compound; space group; case; theory; remark; result
BiSbTe3; P2/m; Si on Sb's site, an ordered alloy, with the pure elements as reservoirs; r²SCAN+rVV10 with HSE06 band edges; "an unsure finite-size correction; not checked against measurements"; "defect formation energy at mid-gap 0.81 eV; stable charge state q at midgap EF -1 e"
inward diffusion of H at the ferromagnetic Ni(111) surface; -; 14.7 H/nm² (7/cell), weakest-bound adatom, surface → subsurface (≤ 2.15 Å deep), most stable site of each, rest on the surface; BEEF-vdW on rescaled rev-vdW-DF2 geometries; "not checked against measurements; the saddle leads to a state with another adatom moved"; overall ΔE‡ (no ZPE correction) 0.66 eV
α-Al₂O₃ (0001), clean surface; -; reaction AlCl3(N2H4)* + N2H4(g) → AlCl3(N2H4)2* at a top Al atom (originally bonded to 3 O), periodic surface cell, 1.37 nm² in area; ωB97M-V//r²SCAN+rVV10; "not checked against measurements; a state may be metastable"; energy of reaction for ligand uptake -2.20 eV
single Mn adatom on the Zn(0001) surface; -; -; r²SCAN+rVV10; "this method missed its lab check on barriers; functionals disagree on its spin"; adatom migration barrier for hopping in the most favorable direction 0.014 eV
the reaction Al(CH3CH(CH2)CH3)2F* → Al(CH3CH(CH2)CH3)2* + F* on Al-terminated Ni2Al3(10-11); -; -; harmonic transition-state theory on r²SCAN+rVV10//rev-vdW-DF2; the same calculation in rev-vdW-DF2 missed its lab check on barriers; "log10 k_fwd (s⁻¹) at 200 °C 6.0; log10 k_fwd (s⁻¹) at 300 °C 7.3; log10 k_fwd (s⁻¹) at 400 °C 8.2; lg(k_rev/s⁻¹) at 300 °C, site-normalised, unit coverages 7.8; log10 of the reaction probability per incident gas molecule at 300 °C 0.0"
SiO₂(101) (α-cristobalite, 4.9 single silanols/nm²); -; "band of the O-H stretch of weakly hydrogen-bonded OH bonded to Si (the lower in wavenumber of 2 such; one mode per cell) at the reacting site after the step O-Ru(C5H5)* + HCOOH → O-Ru(O2CH)* + CpH (earlier: RuCp2 binds at O-H and loses Cp as CpH), computational cell 1.6 nm² in area"; GGA-PBEsol; "such values missed their lab check in r2SCAN+rVV10; the product may have lower forms"; vibrational frequency in the harmonic approximation 3477 cm^-1
a 5-atom Sn cluster on monolayer WS2; -; lowest form found, unreacted with the surface; rev-vdW-DF2; the same calculation in r2SCAN+rVV10 missed its lab check; "energy per atom to break the cluster up completely into isolated adatoms on the surface 1.60 eV; dissociation energy for loss of one atom as an isolated adatom 2.09 eV; energy required to break up into separate 3- and 2-atom clusters on the surface 2.64 eV"
H₃PO₄-mediated Si–Ge bond hydrolysis in Si(OH)₃–GeH₃ (SiGe cluster model) in water; -; plus 3 explicit H2O, etchant conc. 1 M, proceeding associatively; ωB97M-V/SMD//B3LYP-D4; this method missed its lab check; relative electronic energy of the product complex (separated reactants set to zero) -127.0 kJ mol⁻¹
surface step SiCH3* + H* → CH4* + Si* over Co/Si-terminated CoSi2(110); -; -; harmonic transition-state theory on RPBE//rev-vdW-DF2; -; "200 °C forward rate constant per site at unit coverages, log10(k/s⁻¹) -8.7; 300 °C forward rate constant per site at unit coverages, log10(k/s⁻¹) -4.8; 400 °C forward rate constant per site at unit coverages, log10(k/s⁻¹) -2.1; lg(k_rev/s⁻¹) at 300 °C, site-normalised, unit coverages -2.8"
an antiparallel bilayer of GaSe-type AlSe sliding from AbbA BaaB to AbbA CbbC stacking; -; sites lettered from the bottom, anions in capitals; r²SCAN+rVV10; -; in-plane lattice constant held at the single-layer value 3.741 Å
non-crystalline In-Ga oxide of metal composition In:Ga = 2:1; -; "O atom (bonded to 2 In and 1 Ga; 2.32 Å from the defect) at interstitial H (charge +1; as a hydroxyl; nearest metals In at 2.4 Å, In at 2.4 Å, In at 3.0 Å, Ga at 3.1 Å and Ga at 3.1 Å)"; HSE06 on r²SCAN geometries; "such values missed their lab check; a learned potential made the glass"; ¹⁷O quadrupole coupling constant (C_Q) 5.37 MHz
(2×1) Si₀.₅Ge₀.₅(100) with one hydrogen atom chemisorbed on each atom of the surface dimers; -; "etch step (*Si)GeF3 + HF(g) + H2O(g) → *SiH + GeF4(g) + H2O(g) (HF breaking the last Ge-Si back bond, with H2O as the proton's relay; once the site has reacted with 2 HF), at the germanium atom originally bound to fluorine at 1.73, 1.75 and 1.75 Å and to silicon at 2.39 Å, with the 2.39 Å bond being cleaved, 1.22 nm² slab model"; r²SCAN+rVV10; "its k-points omit Γ, so the gap may be too wide; one random arrangement of the alloy"; "theoretical Eg of the thin slab before reaction, surface states included 1.81 eV; theoretical E_gap (thin slab, incl. surface states, TS) 1.35 eV"
reaction W((CH3)3CN)2(N(CH3)2)2(g) + 12 O3(g) → W(s) + 12 CO(g) + 15 H2(g) + 2 N2(g) + 12 O2(g); -; -; r²SCAN+rVV10//rev-vdW-DF2; this method missed its lab check, putting depositions too far uphill; "reaction energy from total electronic energies -22.25 eV; ΔG_rxn (200 °C, each gas at 1 bar) -44.49 eV; ΔG_rxn (300 °C, each gas at 1 bar) -48.39 eV; ΔG_rxn (400 °C, each gas at 1 bar) -52.28 eV"
the intermediate in the aqueous cleavage of the Sn-O bond of Sn(OH)F2-OSn(OH)3 (a cluster model of SnO2) by F⁻; -; "3 further explicit waters, etchant at 1 mol/L, a path on which the metal first binds the new group; at this point: with the bond whole and a new group other than water on the metal"; B3LYP-D4/C-PCM; -; Sn-O bond distance (bond to the leaving group) 2.138 Å
pristine TiN (100) facet; -; "surface N atom (bonded to 5 Ti, and to B of the adsorbate; 0.1 Å below the adsorbate-free surface's top heavy atom) beside the adsorbed product of the step BH3 → BH2* + H*, coverage 0.86 × 10¹⁴ cm⁻²"; r²SCAN+rVV10; the product may have lower forms; "min. N-Ti bond distance 2.04 Å; longest N–Ti bond length 2.21 Å; nitrogen–boron bond distance to the adsorbate 1.45 Å"
mono-H-terminated Ge(111), one H per top-layer Ge; -; etch step (*Ge)SiHCl2 + H(g) → *Ge• + SiH2Cl2(g) (H• breaking the last Si-Ge back bond, from the Si side), periodic surface cell, 1.25 nm² in area; rev-vdW-DF2//r²SCAN+rVV10; "not checked against measurements; its electronic state is in doubt"; "reaction energy from the separated reactants to the separated products -1.54 eV; energy of the adsorbed products relative to the separated reactants, before desorption -1.77 eV; desorption energy of the gaseous reaction product 0.23 eV"